Simulation summary

Fe2Se3S (P21); DFT-HSE06; calculated smallest valence-to-conduction band separation at the same k-point: 1.57 eV